Computed values

When Cd15Cu32MgO64 [I-4, #82] is calculated with r²SCAN+U, the total magnetic moment per atom is 0.0 μ_B/atom.